Rh2FeGe, slab model of the (100) surface, about 8 Å thick (on the ordered crystal's own axes), with Mn for the outermost Fe
functional: r²SCAN
work function: 4.5 eV